Simulation summary

Crystal  Space group  System  Theory  Remark  E_form (EF at midgap) [eV]
MgGeN2  No. 122  N_i, at the chemical potentials of the host's decomposition phases  r²SCAN with HSE06 band edges  -  4.77
Bi3SbTe6  No. 166  O_Te, growth environment most conducive to this defect, lattice site 6c (0, 0, 0.21)  r²SCAN+rVV10 with HSE06 band edges  -  1.48
ordered Hf0.5Ti0.5O2  No. 13  Va_O, Wyckoff position 4g (0.24, 0.08, 0.59), chemical potential limit giving the lowest defect formation energy  r²SCAN with HSE06 band edges  further charges may be stable  -0.78
LiGeBO4  I-4  interstitial H, in the growth that favours it most  r²SCAN with HSE06 band edges  -  1.18
YZn3N3  No. 194  Cr_Zn, Wyckoff 4f, x = 1/3, y = 2/3, z = 0.63, equilibrium with the decomposition phases  r²SCAN with HSE06 band edges  -  1.43
C28H16Cu2FeN12  P-1  P on N's site, site 2i at 0.12 0.09 0.86, in equilibrium with the phases into which the crystal would decompose  r²SCAN+rVV10 with HSE06 band edges  -  2.31
Sr3P4  No. 43  Va_P, 16b site (0.09, 0.17, 0.99), under growth conditions most favorable to the defect  r²SCAN+rVV10 with HSE06 band edges  further charges may be stable  0.91
diopside-type CaMgGe2O6  -  Mg_Ca, growth conditions giving the lowest defect formation energy  r²SCAN with HSE06 band edges  -  0.45
YAB (YAl3(BO3)4)  No. 155  Mg_Y, growth conditions giving the lowest defect formation energy  r²SCAN with HSE06 band edges  further charges may be stable  -0.59
SrBe2N2  No. 140  Eu_Sr, growth conditions giving the lowest defect formation energy  r²SCAN with HSE06 band edges  -  -0.02
TiSn9O20  C2/m  interstitial H, in the growth that favours it most  r²SCAN with HSE06 band edges  further charges may be stable  -0.42
CuMg2GaS4  I-42m  Zn on Ga's site, in the growth that favours it most  r²SCAN with HSE06 band edges  further charges may be stable  0.15